Computed values

When Mg<sub>4</sub>RhPd<sub>2</sub>Au(11-20) surface [No. 166] (6.7 Å film) is calculated with DFT-HSE06, the computed band gap is 0.00 eV.
When the (010) surface of Al5P4As [Cm] (5.8 Å film) is calculated with r2SCAN+D4, the computed band gap is 0.67 eV.
We ran DFT-HSE06 on YPd<sub>3</sub>Au<sub>4</sub>(010) surface [No. 71] (10.3 Å film) and found that its computed band gap is 0.00 eV.
We ran HSE03 on a (101) film of YNi2Cu4 (about 8 Å thick (on the ordered crystal's own axes), with Pd for the outermost Cu) and found that its computed band gap is 0.00 eV.